First-principles data

| Compound | Space group | Method | Result |
|---|---|---|---|
| AlGdEuO4 | I4mm | DFT-r2SCAN | net spin moment 0.0 μB/atom |
| ZnRh5Mg2P2 | P4/mbm | DFT-r2SCAN | V/N 14 Å³/atom |
| GaFeMg | P4/nmm | DFT-r2SCAN | principal component of the electric field gradient at the gallium site -3.47 ×10²¹ V/m²; asymmetry parameter of the electric field gradient at Ga 0.00; Ga quadrupolar coupling constant C_Q (absolute value) 14.4 MHz; highest NQR transition frequency for Ga 7.18 MHz |
| beta-glycine (C2H5O2N) | - | r²SCAN+rVV10 | N 2p electron count per atom (filled states) 3.8; normalized first moment of the occupied N 2p projected density of states about the VBM -6.71 eV |
| CuPtRhNb | I-4m2 | DFT-r2SCAN | elastic constant C11 310 GPa; elastic constant C12 206 GPa; elastic constant C13 203 GPa; elastic constant C33 354 GPa; elastic constant C44 116 GPa; elastic constant C66 160 GPa |
| InBi2Ba3O9 | P-3m1 | DFT-r2SCAN | (ρλ)_max (worst transport axis) 143 ×10⁻¹⁶ Ω m² |
| VFeSe2 | P-4m2 | r²SCAN+rVV10 | principal component of the electric field gradient at the selenium site 5.94 ×10²¹ V/m²; asymmetry parameter of the electric field gradient at Se 0.19 |
| NbBaF6 | P-1 | DFT-r2SCAN | shortest Nb–F bond length 1.93 Å; shortest Ba–F bond length 2.78 Å |